First-principles data

Within r²SCAN molecular dynamics, the recoil ejection of ZrCl3 from the surface of monoclinic ZrO₂ (-111) slab, initially bare and then modified by exchanging O for 2 Cl (5.3 per nm²) (2.031 eV recoil of ZrCl₃ as a whole along the outward surface normal, 3 Zr-Cl bonds to the surface, Zr 1.59 Å below the highest atom, 1.33 nm² cell, 0 K, single trajectory, departing fragment = kicked atoms plus any ligands still attached, minus any atoms that broke away) (remark: may be off, as the trajectory didn't conserve energy well) is found to have a F_max, restoring force on the departing fragment of 2.33 eV/Å and a fragment rise at F_max of 0.83 Å.